Calculated properties

silicon (Si), complex of a hydrogen interstitial defect and a silicon vacancy, net spin 0 μB at charge +1 and 1 μB at charge 0 / DFT-HSE06 (remark: other motions may carry the capture; such barriers missed their lab check, and real ones can be far lower) / Marcus barrier for electron capture in charge state +1 1.05 eV
monoclinic hafnium oxide (space group P2_1/c, no. 14), nitrogen substituting for oxygen, on the O site with 4 Hf neighbours at a mean 2.20 Å, net spin 1 μB at charge 0 and 0 μB at charge -1, in a metastable form at charge 0 / DFT-r2SCAN (remark: one charge is never the lowest (negative U); from an extrapolated curve; such barriers missed their lab check, and real ones can be far lower) / Marcus barrier for electron capture in charge state 0 1.82 eV
indium phosphide (InP), gold substituting for indium, net spin 3 μB at charge +1 and 2 μB at charge 0 / DFT-r2SCAN (remark: the spin is unsure; a lower electronic state was found; one charge would lose its carrier to a band; such barriers missed their lab check, and real ones can be far lower) / Marcus barrier for electron capture in charge state +1 1.82 eV / classical activation energy for hole capture at charge 0, from the CC diagram 0.05 eV / hole capture barrier from Marcus theory (initial charge state 0) 0.05 eV
quartz (silica) (space group P3_221, no. 154), cadmium substituting for silicon, net spin 1 μB at charge -1 and 0 μB at charge -2 / DD-r2SCAN (remark: the carrier changes its orbital on the way; such barriers missed their lab check, and real ones can be far lower) / Marcus barrier for electron capture in charge state -1 2.25 eV / hole capture barrier from Marcus theory (initial charge state -2) 1.69 eV